| crystal | system | theory | remark | instantaneous force on the projectile [eV/Å] | d(projectile–nearest Cl) [angstrom] | depth of the projectile relative to the highest host atom (positive below, negative above) [angstrom] | kinetic energy carried by the projectile [eV] |
|---|---|---|---|---|---|---|---|
| Si(100)-(2×1), with one OH and one H on each dimer, and every OH on the same side of the row, after 3.4 exchanges per nm² of OH for Cl | one impact of a neutral 25 eV Ar atom, normal incidence, impact parameter 1.39 Å to Cl (1.9 Å above the top) and 1.74 Å to Si (0.1 Å below the top), slab at 0 K, at the instant of peak force on the projectile | r2SCAN molecular dynamics | one trajectory, not a mean | 17.7 | 1.90 | -2.75 | 16.38 |